Computed values

With DD-r2SCANH with spin-orbit coupling, we obtain for Rb3Ca2F7 (space group I4/mmm) a calculated band gap of 11.82 eV.
With DFT-r2SCAN, we obtain for ordered Ga0.5Al1.5O3 (0001) (space group R-3) (remark: from the mean of two faces 0.5 eV apart) an E_vac − E_VBM (semilocal DFT) of 6.83 eV and a χ (semilocal DFT) of 1.01 eV.
Calculations on Mg7Cd24ZnTe32 (space group Fmm2) with HSEsol yield an atomic volume of 33.6 Å^3/atom.
Calculations on Ga4SnSb2Se (space group I-42m) with DFT-HSE06 yield a calculated band gap of 0.56 eV.
Calculations on hexagonal RbMgF3 (space group P63/mmc) with r2SCAN+rVV10 yield a shear modulus of 42 GPa and an E of 104 GPa.
With DD-RSH-CAM with spin-orbit coupling, we obtain for AgScSe2 (space group P-3m1) a calculated band gap of 1.52 eV.
Calculations on SnP2O6 (space group Pbca) with DFT-HSE06 yield a calculated band gap of 4.87 eV.
With r2SCAN+rVV10, we obtain for AuAl15Bi8As8 (space group C2) a mass density of 5.55 g cm⁻³, an energy relative to competing phases of 140 meV/atom, a cohesive energy Ec of 3.48 eV per atom and a total DOS at the Fermi energy of 0.16 per eV per atom.
With the study of adsorption in BEEF-vdW (on RPBE's structures), we obtain for Rh7Bi4S4 (001) (space group C2/m) a Bayesian error estimate for the OOH adsorption energy (BEEF-vdW) of 0.36 eV.
Calculations on MnFe3Al4 (space group P4/mmm) with DFT-r2SCAN yield a largest atomic magnetic moment of 3.13 Bohr magnetons, a magnetic polarization J of 0.07 T and an unsigned degree of spin polarisation at EF of 2 %.
With the study of a defect (r2SCAN+rVV10, against HSE06's band edges), we obtain for interstitial As in In8SbAs7 (space group F-43m) a ΔHf of the defect at EF = E_VBM + Eg/2 in its most favorable growth limit of 2.70 eV and an interstitial formation energy at mid-gap (elemental reference) of 2.38 eV.
Calculations on ZnIn2SnP4 (space group I-42m) with r2SCAN+rVV10 yield an enthalpy of formation of -0.30 eV per atom.